Calculated properties

formula; symmetry; case; theory; electronic density of states near the Fermi level (within about 0.2 eV) [states/eV per atom]
tetragonal AgSn(101) surface; I4/m; 8.9 Å thick film; DFT (PBEsol); 0.409